Simulation summary

Ru(PF3)3(a) → Ru(PF3)2(a) + PF3(a) at the Al-terminated RuAl(100) surface by r2SCAN+rVV10//rev-vdW-DF2 (remark: this method puts whole depositions too far uphill; an adsorbate has partly split) → reaction energy with each species adsorbed separately 0.43 eV
interstitial O in amorphous In-Ga-Zn oxide (In:Ga:Zn = 1:4:1), at a site where it rests at charge 0 as a peroxide ion, with O bonded to Ga at 1.91 Å, Zn at 1.94 Å, and O bonded to Ga at 1.86 Å, In at 2.26 Å by HSE06 (remark: a learned potential made the glass; not checked against measurements, and a related check on crystals missed; the RPA puts such levels lower in energy; one site in one model; includes a lasting rearrangement of the glass) → (0/2−) charge transition level below the CBM 1.24 eV
single bismuth adatom on the clean tantalum-terminated (0001) surface of θ-TaN by transition-state theory on r2SCAN+rVV10 with rev-vdW-DF2's prefactor (remark: this method missed its lab check on barriers; the slab's magnetism may be an artefact) → hopping rate per path in the easiest direction at 25 °C 220000 s⁻¹, hopping rate per path in the easiest direction at 100 °C 5.3e+06 s⁻¹, hopping rate per path in the easiest direction at 250 °C 2e+08 s⁻¹, hopping rate per path in the easiest direction at 400 °C 1.5e+09 s⁻¹
the gas-phase dissociative ionization e⁻ + RuCpMe(CO)2 → RuMe(CO)2 + Cp⁺ + 2 e⁻ by r2SCAN-D4//ωB97X-D3(BJ) (remark: not checked against measurements) → 0 K thermochemical limit for the reaction 12.25 eV
a-SiO2 with a surface OH coverage of 4.1 per nm², tricarbonyl(cycloheptatriene)molybdenum adsorbed on a full inhibitor layer of butylphosphonic acid (bound by BuPO3H2 + OH* → PC4H10O3* + H2O; 3.4 per nm²), less one molecule per cell,, 1.45 nm² periodic slab model by transition-state theory on HSE06-D3(BJ)//r2SCAN+rVV10 (remark: not checked against measurements; one patch of a glass that a learned potential made; the slab has a lower form; with estimated vibrations) → Arrhenius activation energy of molecular desorption at 250 °C 0.60 eV, log10 of the first-order rate constant for molecular desorption in s⁻¹ at 150 °C 10.8, log10 of the first-order rate constant for molecular desorption in s⁻¹ at 250 °C 12.1, log10 of the first-order rate constant for molecular desorption in s⁻¹ at 350 °C 13.1
gaseous CrMe⁺, quintet, cation of: methylchromium by ωB97X-D3(BJ) → ZPE 0.922 eV, minimum harmonic frequency ω_min 514 cm-1, highest harmonic frequency 3140 cm-1
amorphous 1:1:4 indium-gallium-zinc oxide, Zn atom (bonded to 4 O; 3.78 Å from the defect) at an O vacancy holding one H (charge -1; as H on metal; the missing O was bonded to 1 Ga and 2 Zn; nearest metals Zn at 1.6 Å, Zn at 1.7 Å, Zn at 2.1 Å, Zn at 2.2 Å and Zn at 3.3 Å) by r2SCAN (remark: such values missed their lab check; a learned potential made the glass; it may ionize in a larger cell; metals trap two of the electrons, and in HSE06 such forms are almost never as stable as charge +1; includes a lasting rearrangement of the glass) → C_Q(⁶⁷Zn) -21.7 MHz, EFG tensor asymmetry 0.58
amorphous InGaZnO4 with an amorphous Al2O3 overlayer, In atom (bonded to 6 O at 2.06 to 2.33 Å; 3.5 Å from the defect's centre; 4.3 Å into the amorphous InGaZnO4 from the interface) at a Ga vacancy with added 2 H (charge +1; 2.0 Å into the amorphous InGaZnO4 from the interface) in a stack by HSE06 ΔSCF (remark: atoms' shifts narrowly missed their lab check; one small model of the interface; includes a wider rearrangement of the stack; a lower structure may be missing) → In 3d core-level shift with respect to the mean binding energy in the interior of a-InGaZnO4 without the defect -0.05 eV
low-density amorphous InGaZnO4 (5.53 g/cm³), H atom (neighbours Ga at 1.69 Å (which has 4 O), In at 1.99 Å (5 O); nearest O at 2.45 and 2.51 Å) at an O vacancy holding one H (charge -1; as H on metal; the missing O was bonded to 3 In and 1 Ga; nearest metals Ga at 2.0 Å, In at 2.2 Å, In at 2.3 Å, In at 2.7 Å and In at 3.0 Å) by LAK on r2SCAN geometries (remark: such values missed their lab check, which had only other elements; a learned potential made the glass; metals trap two of the electrons, and in HSE06 such forms are almost never as stable as charge +1) → ²H quadrupole coupling constant C_Q 0.044 MHz, EFG tensor asymmetry 0.74
amorphous 1:3:6 indium-gallium-zinc oxide, O atom (of a hydroxyl; neighbours Zn at 2.00 Å (which has 4 O), Zn at 2.12 Å (5 O), Zn at 2.19 Å (5 O); H at 0.990 Å; 0.99 Å from the defect) at interstitial H (charge +1; as a hydroxyl; nearest metals Zn at 2.4 Å, Zn at 2.5 Å, Zn at 2.6 Å, Zn at 2.8 Å and Zn at 2.9 Å) by r2SCAN with a full core hole (remark: such values missed their lab check; a learned potential made the glass; includes a lasting rearrangement of the glass) → E_onset(with defect) − E_onset(without defect) for the same atom's O K-edge absorption 1.19 eV, O K-edge absorption centroid shift relative to the same atom without the defect 0.57 eV
gas-phase dissociation BMe2(OEt) → BMe(OEt) + CH3 by r2SCAN-D4//ωB97X-D3(BJ) (remark: not checked against measurements) → D_0 4.02 eV
TS1 for Ge–Si bond cleavage in Ge(SiH3)(OH)2-SiH3 (SiGe cluster model) by aqueous HF2⁻, no further explicit waters, etchant at 1 mol/L, associative path; at this point: Ge-F forms by B3LYP-D4/C-PCM → Ge-Si bond distance (bond to the leaving group) 2.400 Å, unsigned wavenumber of the imaginary mode 70 cm-1, bond-forming Ge–F distance 2.692 Å, angle between the forming bond and the leaving-group bond 79 °